Simulation summary

1. clean Cu(111) + 9.1 H/nm², recoil ejection of Cu from the surface, kick along the outward normal to Cu, 9 Cu-Cu and 2 Cu-H bonds to the surface, 0.93 Å below the highest atom, 0.66 nm² cell at 0 K, one trajectory at 5.27 eV recoil: r²SCAN molecular dynamics normal component of the Cu kinetic energy after 13.99 fs 4.95 eV, normal component of the Cu kinetic energy after 27.19 fs 4.55 eV, normal component of the Cu kinetic energy after 40.39 fs 3.89 eV, normal component of the Cu kinetic energy after 55.79 fs 2.94 eV, normal component of the Cu kinetic energy after 73.39 fs 2.01 eV, normal component of the Cu kinetic energy after 97.59 fs 1.02 eV